Calculated properties

formula	case	method	remark	adiabatic ionization energy [eV]
gaseous PMe2(tBu)	name: (tert-butyl)dimethylphosphine	B2GP-PLYP-D3(BJ)//ωB97X-D3(BJ)	not checked against measurements	7.42